CuZn2GaS4 (space group I-42m, tetragonal), under uniaxial strain of +1% in the [001] direction by DFT (PBEsol) (remark: doubtful) => static dielectric constant 10